First-principles data

According to ωB97M-V//ωB97X-D3(BJ), the electron-capture-induced dissociation of vapor-phase Ru(N$_{2}$) into N$_{2}$ and Ru⁻ (remark: not checked against measurements; an atom's spin-orbit lowering may be too small) has a thermodynamic threshold (T = 0 K) of -0.37 eV.